fcc Rh | r²SCAN | DOS near E_F (about ±0.2 eV) 1.256 states/eV per atom | average v_F 6.328 10⁵ m/s | shear modulus (VRH average) 165.9 GPa | Young's modulus (Voigt–Reuss–Hill average) 416.4 GPa | C11 451.6 GPa | C12 199.0 GPa; vs measured: shear modulus = 154.2 GPa, Young's modulus = 386.4 GPa (fcc, annealed), C11 = 413 GPa (fcc, 300 K), C12 = 194 GPa (single crystal)
cubic TiCu [Pm3̄m, #221], with the lattice vectors of CuZr | RPBE (remark: doubtful) | total magnetic moment per atom 0.5 μB/atom
hexagonal BiGaTlI [P6₃mc, #186] | PBE | average volume per atom 39 Å3/atom
orthorhombic ordered Mg₀.₂₅Cd₀.₂₅Zn₀.₅O [Amm2, #38], uniaxial strain ε = +0.8% along [010] | PBEsol | length of lattice vector a 3.307 Å | b 7.917 Å | length of lattice vector c 8.254 Å | density ρ 5.094 g/cc | ⟨d_NN⟩ 1.990 Å | minimum distance from Cd to its nearest neighbors 2.123 Å
Cu2O [Pn-3m] | PBE | harmonic mean of the directional hole effective masses 0.447 m₀; vs measured: hole mass = 0.58 m_e (cyclotron resonance)
VBGe2 [R3m] | LDA | computed band gap E_g 0.0 eV
tetragonal Ti₂HfBa₃O₉ [P4mm, #99], uniaxial strain ε = -3% along [001] | PBE (remark: doubtful) | harmonic mean of the directional hole effective masses 1.289 m₀
cubic TlCl [F4̄3m, #216] | revPBE | harmonic mean of the directional hole effective masses 1.788 m₀; vs measured: TlCl (phase not stated): hole mass = 0.58 m_e (longitudinal, polaron mass, 100 ellipsoid, at 5 K or lower, cyclotron resonance)
SnSiO4 [R-3m] | HSE06@PBE | computed E_g (direct) 4.734 eV
orthorhombic FeMn₃La₄Si₄ [Pmm2, #25], +1.5% biaxial strain parallel to (001) | LAK | total magnetic moment per atom 0.8 μB/atom
monoclinic Al₃MoTi₄ [Cm, #8], -1% biaxial strain parallel to (100) | PBEsol | computed band gap E_g 0.0 eV
monoclinic RbOH [P2₁/m, #11], +1.5% biaxial strain parallel to (010) | PBEsol | average electron effective mass 0.43 m₀